compound, space group, system, method, remark, energy relative to the P3m1 order [meV/atom]
ordered Hf0.25Zr0.75P, P-3m1, P-3m1 order with 20% unlike pairs, vdW-DF-C09, doubtful: it includes the strain energy of another functional's geometry, 0.047
zirconium niobium aluminum carbide (Zr3NbAl2C2), P-3m1, P-3m1 order with 0% unlike pairs, MS0, doubtful: it includes the strain energy of another functional's geometry, 8.780
Ti3VC2P2, P-6m2, P-6m2 order with 15% unlike pairs, rev-vdW-DF2, doubtful: it includes the strain energy of another functional's geometry, 4.047
In4Sn4BiSb3, Pm, -, MS0, doubtful: it includes the strain energy of another functional's geometry, 0.419
titanium aluminum nitride (TiAlN2), Pmmn, -, HSE, doubtful: it includes the strain energy of another functional's geometry, -123.4